Simulation summary

(110) face of silicon whose topmost atoms each carry a single hydrogen atom, surface Si atom (bonded to 2 H and 2 Si; 0.2 Å above the adsorbate-free surface's top heavy atom) beside reacted ClF3 (split into Cl (on Si) and 3 × F (on Si)), adsorption density 0.80 nm⁻²
functional: r2SCAN ΔSCF on r2SCAN+rVV10 geometries
remark: other products may be lower
Si 2p3/2 core-level binding energy (CLBE, from the surface's pre-adsorption vacuum level, aligned to one measured peak): 104.13 eV
Si 2p3/2 binding energy shift relative to the substrate peak: 0.24 eV
ΔBE_initial(Si 2p3/2) vs. substrate peak: -0.30 eV
Si 2p3/2 core-level shift from the substrate line (final-state part only): 0.54 eV

bare β-Si3N4(10-10), surface Si atom (bonded to 3 N, and to N of the adsorbate; 0.3 Å above the adsorbate-free surface's top heavy atom) beside intact adsorbed HNMe2, coverage 0.76 per nm²
functional: r2SCAN ΔSCF on r2SCAN+rVV10 geometries
remark: its lab check passed, but had no case like this; a bond of the surface opens
Si 2p3/2 core-level binding energy (CLBE, from the surface's pre-adsorption vacuum level, aligned to one measured peak): 108.02 eV
Si 2p3/2 binding energy shift relative to the substrate peak: 0.64 eV
ΔBE_initial(Si 2p3/2) vs. substrate peak: 0.48 eV
Si 2p3/2 core-level shift from the substrate line (final-state part only): 0.16 eV

uncovered (111) face of CoSi₂ with a terminal silicon–cobalt–silicon trilayer, surface Si atom (bonded to 3 Co and 2 Si, and to Si of the adsorbate; level with the adsorbate-free surface's top heavy atom) beside reacted SiBr4 (split into Br2Si (on Co and Si) and 2 × Br (on Co and Si)), adsorption density 0.91 nm⁻²
functional: RPBE ΔSCF on r2SCAN+rVV10 geometries
remark: its lab check passed, but had no case like this; other products may be lower
Si 2p3/2 BE (vs. EF, one-point calibration to experiment): 98.95 eV
Si 2p3/2 binding energy shift relative to the substrate peak: -0.54 eV

zinc-blende ZnS(110) with one H₂S per top-layer Zn, one third dissociated to SH + H, Si atom (in C5H16NSi, which has no bond to the surface; bonded to 3 C and N) of reacted SiMe3(NMe2) (turned into C5H16NSi (with H from the slab, with no bond to the surface)), adsorption density 0.82 nm⁻²
functional: r2SCAN ΔSCF on r2SCAN+rVV10 geometries
remark: its lab check passed, but had no case like this; the surface is metastable, as it has a lower form; other products may be lower
Si 2p3/2 core-level binding energy (CLBE, from the surface's pre-adsorption vacuum level, aligned to one measured peak): 107.16 eV